Simulation summary

Formula; Space group; Functional; γ_surf [J/m2]
ZrNb9(501) slab; P4/m; r²SCAN; 2.4